First-principles data

Formula  Functional  B-H distance (new bond in the first product) [Å]  B-H Mayer bond order (new bond in the first product)  Hirshfeld charge on the B in the first product [e]  H-Br distance (new bond in the second product) [Å]  H-Br Mayer bond order (new bond in the second product)
gas-phase reaction BH2Br + H2 → BH3 + HBr  ωB97X-D3(BJ)  1.20  0.98  0.18  1.42  0.99